Rb2CuAuC4 (P4/mmm) (SL with (m, n) = (1, 1)) was studied in DFT-r2SCAN (remark: doubtful), where its hole mass (harmonic mean over directions) equals 0.859 m_e.
In2Ga2P2AsSb (C2) (SL with (m, n) = (3, 3)) was studied in TASK, where its hole mass (harmonic mean over directions) equals 0.182 m_e.